Computed values

r²SCAN gives SrCaZnSi3 (space group Fmmm) a ΔHf of -0.5 eV per atom.

r²SCAN gives InCu2Zr2 (space group P4_2/mnm) a ΔHf of -0.3 eV per atom.

r2SCAN+rVV10 predicts that Ag4Br2Cl2F (space group C2/m) has a ΔHf of -0.7 eV per atom.

r2SCAN+rVV10 gives B3N3H6Cl6 (space group Pnma) a ΔHf of -1.0 eV per atom.

r²SCAN gives GaRhNiHf (space group F-43m) a ΔHf of -0.7 eV per atom.

r²SCAN predicts that Cd4Rb3F12 (space group Im-3m) has a ΔHf of -2.5 eV per atom.

r²SCAN gives Sn2GaPt2RhY3 (space group Amm2) a ΔHf of -1.1 eV per atom.

r²SCAN gives Pt3RuLa2As4 (space group P-4m2) a ΔHf of -1.0 eV per atom.

r2SCAN+rVV10 predicts that Ir2La6AsSe3 (space group C2/m) has a ΔHf of -1.7 eV per atom.

r²SCAN gives Pt12Mg3Si (space group P4/mmm) a ΔHf of -0.6 eV per atom.

r²SCAN predicts that Au3CuBa2Ge4 (space group P-4m2) has a ΔHf of -0.5 eV per atom.

r²SCAN gives CePt2B (space group P6222) a ΔHf of -1.0 eV per atom.